Task: estimate the r²SCAN+rVV10 result for a top Ca atom (originally bonded to 5 O) carrying 2 Cl and 1 py (the surface has 2 H on its O atoms; py = pyridine) on bare CaO(100) surface (1.37 nm^2 surface supercell) (remark: a state may be metastable).
Answer: Bader charge of the Ca atom 1.58 e, total Bader charge of the ligands -1.64 e, outward displacement of the Ca atom 0.63 Å, length of the Ca atom's shortest bond to the surface 2.29 Å and number of the Ca atom's remaining bonds to the surface 4